Calculated properties

Task: estimate the LAK result for hexagonal MoSnSe2Te2 [P-6m2].
Answer: DOS near E_F (about ±0.2 eV) 0.287 states/eV per atom

Task: estimate the DFT (PBE) result for δ-tungsten mononitride [P-6m2] (strained +3.6% in shear between [11-20] and [0001]).
Answer: DOS near E_F (about ±0.2 eV) 0.526 states/eV per atom, Fermi velocity averaged over the Fermi surface 6.808 10⁵ m/s, E(ε) − E(0) 4.561 meV per atom and shearing stress (τ) 4.062 GPa

Task: estimate the DFT (PBE) result for monoclinic PtTaSe4 [P2/m].
Answer: DOS near E_F (about ±0.2 eV) 0.549 states/eV per atom

Q: What does DFT (PBE) give for tetragonal VTaS5 [I4mm]?
A: The DOS near E_F (about ±0.2 eV) is 0.578 states/eV per atom.

Q: What does AM05+SOC give for rock-salt lutetium monosulfide (-1% equibiaxial strain in (110)) (remark: doubtful: the k-mesh, or the interpolation on it, may be too coarse)?
A: The DOS near E_F (about ±0.2 eV) is 0.392 states/eV per atom and the Fermi velocity averaged over the Fermi surface is 9.567 10⁵ m/s.

Q: What does PBE+D3(BJ) give for trigonal TiSeTe [P-3m1] (-2% equibiaxial strain in (0001))?
A: The DOS near E_F (about ±0.2 eV) is 0.582 states/eV per atom, the E(ε) − E(0) is 5.891 meV per atom and the average in-plane stress (tensile positive) is -1.724 GPa.

Task: estimate the r2SCAN meta-GGA result for hexagonal PbPt [P63/mmc].
Answer: DOS near E_F (about ±0.2 eV) 0.471 states/eV per atom

Task: estimate the DFT (PBE) result for monoclinic Pt4SiGe3 [Pm] (-2.4% equibiaxial strain in (001)).
Answer: DOS near E_F (about ±0.2 eV) 0.476 states/eV per atom, E(ε) − E(0) 8.147 meV per atom and average in-plane stress (tensile positive) -2.724 GPa